Within HSE06 on r²SCAN geometries, an O atom (bonded to 2 In and 1 Zn at 1.99 to 2.08 Å) in amorphous InGaZnO4 of low density (4.75 g/cm³) (defect-free, quenched sample 7) (remark: such values missed their lab check; a learned potential made the glass) is found to have a ¹⁷O quadrupole coupling constant (C_Q) of 5.06 MHz.